First-principles data

Crystal; Space group; Method; Calculated min. direct gap [eV]
C₁₀H₁₂MnO₄P; P1̄; r²SCAN+rVV10; 3.37
La₄CuNiO₈; C2/m; HSE06; 3.16